First-principles data

Sc6IrSb2 in P-62m, (10-10) surface, 19.8 Å film
functional: hybrid DFT (HSE06)
density of states within about 0.2 eV of the Fermi level: 0.727 states/eV per atom

Ti₄IrCu, (110)-oriented slab, approximately 8 Å thick, with Au on the outermost Cu sites
functional: HISS
density of states within about 0.2 eV of the Fermi level: 0.361 states/eV per atom
spin polarisation near the Fermi level: -18.41 %
largest spin moment on one atom: 1.192 μB